Computed values

When a neutral Cu interstitial in Si5C in No. 119 (30-atom host supercell, Si-rich regime) is calculated with DFT-PBEsol, the ΔE_f is 0.6 eV. When ordered In0.6Ga0.4P0.2As0.8 in No. 44 is calculated with DFT-PBE (remark: doubtful), the Debye temperature from elastic constants is 272.1 K. We ran DFT-PBE on a neutral native Nb interstitial in niobium molybdenum selenide (NbMoSe4) in No. 187 (24-atom simulation cell, with respect to the elemental phases) (remark: doubtful: it includes the strain energy of another functional's geometry) and found that its ΔE_f is 1.2 eV. When a two-dimensional crystal of O1-CoO2 (layer count 3) is calculated with rev-vdW-DF2, the cleavage energy E_cl is 0.4 J/m². When LaTaO4 in P2/c is calculated with DFT-PBEsol, the calculated density is 7.835 g/cc, the ⟨d_NN⟩ is 2.006 Å, the a-axis lattice constant is 5.299 Å, the b lattice parameter is 5.668 Å, the c lattice constant is 5.458 Å and the conventional unit cell angle β is 97.06 °. We ran HSEsol on Al substituting for Ge in SnGeO4 in Cmmm (1 in 4) (remark: doubtful: the step to a band edge, which was taken from another method's bands, may not hold here) and found that its theoretical electronic gap between occupied and empty levels is 0.000 eV. When a neutral Ge antisite on the Si site in ordered Si0.5Ge0.5 in No. 51 (-1.2% biaxial strain in the (100) plane (cubic {110}), 32-atom supercell) is calculated with PBE0@PBE, the theoretical maximum gap around the Fermi energy is 1.469 eV and the theoretical electronic gap between occupied and empty levels is 1.469 eV. As measured, Si0.5Ge0.5 (alloy, amorphous) has an optical gap of 1.45 eV (film, hydrogenated a-Si,Ge:H, about 50 at.% Ge, glow discharge, Tauc plot). We ran DFT-PBEsol on Hg substituting for In in InFe3O6 in R3 (1 in 4) and found that its theoretical maximum gap around the Fermi energy is 0.217 eV and its theoretical electronic gap between occupied and empty levels is 0.000 eV.